DFT results

Calculations on CaTi4O8 (space group C2/m) with r2SCAN+U yield a 46 component of the elastic stiffness tensor in Voigt notation of -0.8 GPa.

With r2SCAN meta-GGA, we obtain for Ca2ScO3 (space group Immm) a 44 component of the elastic stiffness tensor in Voigt notation of 86.0 GPa, a 55 component of the elastic stiffness tensor in Voigt notation of 110 GPa and a 66 component of the elastic stiffness tensor in Voigt notation of 87.4 GPa.

Calculations on In14GaSn (space group P4/mmm) with r2SCAN meta-GGA (remark: elastically unstable) yield a 11 component of the elastic stiffness tensor in Voigt notation of 51.4 GPa, a 12 component of the elastic stiffness tensor in Voigt notation of 39.1 GPa, a 13 component of the elastic stiffness tensor in Voigt notation of 38.1 GPa, a 33 component of the elastic stiffness tensor in Voigt notation of 56.4 GPa, a 44 component of the elastic stiffness tensor in Voigt notation of 9.8 GPa and a 66 component of the elastic stiffness tensor in Voigt notation of -2.2 GPa.

With r2SCAN meta-GGA, we obtain for Ti5ZnIn2 (space group I4/mmm) a 11 component of the elastic stiffness tensor in Voigt notation of 143 GPa, a 12 component of the elastic stiffness tensor in Voigt notation of 103 GPa, a 13 component of the elastic stiffness tensor in Voigt notation of 63.2 GPa, a 33 component of the elastic stiffness tensor in Voigt notation of 162 GPa, a 44 component of the elastic stiffness tensor in Voigt notation of 78.3 GPa and a 66 component of the elastic stiffness tensor in Voigt notation of 85.3 GPa.

With r2SCAN+rVV10, we obtain for InGeF3 (space group P21/m) a 44 component of the elastic stiffness tensor in Voigt notation of 0.1 GPa, a 55 component of the elastic stiffness tensor in Voigt notation of 7.9 GPa, a 66 component of the elastic stiffness tensor in Voigt notation of 16.4 GPa, a 15 component of the elastic stiffness tensor in Voigt notation of -1.0 GPa, a 25 component of the elastic stiffness tensor in Voigt notation of -0.6 GPa and a 35 component of the elastic stiffness tensor in Voigt notation of 2.5 GPa.

With r2SCAN meta-GGA, we obtain for Mg5Rh4Cu (space group P4/mmm) a 11 component of the elastic stiffness tensor in Voigt notation of 172 GPa, a 12 component of the elastic stiffness tensor in Voigt notation of 90.6 GPa, a 13 component of the elastic stiffness tensor in Voigt notation of 82.9 GPa, a 33 component of the elastic stiffness tensor in Voigt notation of 178 GPa, a 44 component of the elastic stiffness tensor in Voigt notation of 71.2 GPa and a 66 component of the elastic stiffness tensor in Voigt notation of 81.7 GPa.

Calculations on Ca2InAlS5 (space group Cmc21) with r2SCAN meta-GGA yield a 11 component of the elastic stiffness tensor in Voigt notation of 131 GPa, a 12 component of the elastic stiffness tensor in Voigt notation of 33.9 GPa, a 13 component of the elastic stiffness tensor in Voigt notation of 21.4 GPa, a 22 component of the elastic stiffness tensor in Voigt notation of 67.1 GPa, a 23 component of the elastic stiffness tensor in Voigt notation of 45.5 GPa and a 33 component of the elastic stiffness tensor in Voigt notation of 55.9 GPa.

With r2SCAN meta-GGA, we obtain for AgTeF6 (space group P-31c) a 11 component of the elastic stiffness tensor in Voigt notation of 9.6 GPa, a 12 component of the elastic stiffness tensor in Voigt notation of 0.1 GPa, a 13 component of the elastic stiffness tensor in Voigt notation of 6.0 GPa, a 33 component of the elastic stiffness tensor in Voigt notation of 25.9 GPa, a 44 component of the elastic stiffness tensor in Voigt notation of 15.1 GPa and a 15 component of the elastic stiffness tensor in Voigt notation of -3.0 GPa.

Calculations on M'-type gadolinium tantalate with r2SCAN meta-GGA yield a 44 component of the elastic stiffness tensor in Voigt notation of 67.6 GPa, a 55 component of the elastic stiffness tensor in Voigt notation of 74.5 GPa, a 66 component of the elastic stiffness tensor in Voigt notation of 72.8 GPa, a 15 component of the elastic stiffness tensor in Voigt notation of 18.0 GPa, a 25 component of the elastic stiffness tensor in Voigt notation of -10.6 GPa and a 35 component of the elastic stiffness tensor in Voigt notation of 11.9 GPa.

Calculations on YZr (space group Cmcm) with r2SCAN meta-GGA yield a 11 component of the elastic stiffness tensor in Voigt notation of 117 GPa, a 12 component of the elastic stiffness tensor in Voigt notation of 30.7 GPa, a 13 component of the elastic stiffness tensor in Voigt notation of 25.4 GPa, a 22 component of the elastic stiffness tensor in Voigt notation of 102 GPa, a 23 component of the elastic stiffness tensor in Voigt notation of 35.6 GPa and a 33 component of the elastic stiffness tensor in Voigt notation of 129 GPa.

With r2SCAN meta-GGA, we obtain for Na2Cu4S3 (space group C2/m) a 44 component of the elastic stiffness tensor in Voigt notation of 21.5 GPa, a 55 component of the elastic stiffness tensor in Voigt notation of 25.5 GPa, a 66 component of the elastic stiffness tensor in Voigt notation of 16.8 GPa, a 15 component of the elastic stiffness tensor in Voigt notation of -6.6 GPa, a 25 component of the elastic stiffness tensor in Voigt notation of 2.2 GPa and a 35 component of the elastic stiffness tensor in Voigt notation of 0.4 GPa.

Calculations on ZnHPO4·H2O (space group P-1) with r2SCAN+rVV10 yield a 11 component of the elastic stiffness tensor in Voigt notation of 107 GPa, a 12 component of the elastic stiffness tensor in Voigt notation of 36.4 GPa, a 13 component of the elastic stiffness tensor in Voigt notation of 45.0 GPa, a 22 component of the elastic stiffness tensor in Voigt notation of 100 GPa, a 23 component of the elastic stiffness tensor in Voigt notation of 34.0 GPa and a 33 component of the elastic stiffness tensor in Voigt notation of 84.7 GPa.